| Formula | Theory | Remark | Result |
|---|---|---|---|
| hexagonal WC(112̄0)/hexagonal Pd₂Ge(112̄1) junction | r2SCAN+rVV10 | - | work of separation per unit area 3.50 J/m²; shortest nearest-neighbor distance across the interface 2.05 angstrom; work function difference (WC minus Pd₂Ge) -0.301 eV |
| P63/mmc Ti2AlN(0001) on P42/mnm GeO2(100), fit 3 | r2SCAN+rVV10 | this method failed a lab check: work of separation | work of separation per unit area 4.86 J/m² |
| cubic ZnTe(110)/orthorhombic K₂Se₃(100) junction | r2SCAN+rVV10 | - | work of separation per unit area 0.550 J/m²; shortest nearest-neighbor distance across the interface 2.48 angstrom; interface dipole (ID) 0.691 eV |
| I-42d MgGeAs2(110) on R-3m RbSmO2(10-11) | r2SCAN+rVV10 | - | work of separation per unit area 1.07 J/m²; shortest nearest-neighbor distance across the interface 1.92 angstrom; interface dipole (ID) 3.93 eV |
| InSe(0001) (P6̄m2) covered by orthorhombic Cu₂ZnSiS₄(010) | r2SCAN+rVV10 with HSE06 band edges | - | valence band offset of Cu₂ZnSiS₄ with respect to InSe -0.123 eV; conduction band offset of Cu₂ZnSiS₄ with respect to InSe 1.48 eV |
| orthorhombic TiSi(110)/cubic Co(100) junction | r2SCAN+rVV10 | - | work of separation per unit area 3.76 J/m²; shortest nearest-neighbor distance across the interface 2.26 angstrom; work function difference (TiSi minus Co) -0.368 eV |
| cubic YPd₃(100)/cubic Cu(100) junction | r2SCAN+rVV10 | - | work of separation per unit area 3.54 J/m²; shortest nearest-neighbor distance across the interface 2.50 angstrom; work function difference (YPd₃ minus Cu) 0.274 eV |
| monoclinic La₂Si₂O₇(011) covered by trigonal Si₃N₄(101̄0) | r2SCAN+rVV10 with HSE06 band edges | - | valence band offset of Si₃N₄ with respect to La₂Si₂O₇ 0.865 eV; conduction band offset of Si₃N₄ with respect to La₂Si₂O₇ 0.0598 eV |
| cubic YSb(100)/hexagonal CdS(112̄0) interface | r2SCAN+rVV10 with HSE06 band edges | this method failed a lab check: a barrier's change between two metals on one substrate | electron Schottky barrier 0.286 eV; hole Schottky barrier 1.91 eV |
| cubic Al(111)/orthorhombic GeF₂(101) interface | r2SCAN+rVV10 with HSE06 band edges | this method failed a lab check: a barrier's change between two metals on one substrate | electron Schottky barrier 2.69 eV; hole Schottky barrier 2.45 eV |
| cubic RuAl(100)/monoclinic Y₂Si₂O₇(110) junction, lattice match 2 | r2SCAN+rVV10 | this method failed a lab check: work of separation | work of separation per unit area 1.55 J/m² |
| tetragonal AgIn₅Se₈(001) covered by cubic Mg₃NF₃(100) | r2SCAN+rVV10 with HSE06 band edges | - | valence band offset of Mg₃NF₃ with respect to AgIn₅Se₈ -0.381 eV; conduction band offset of Mg₃NF₃ with respect to AgIn₅Se₈ 3.92 eV |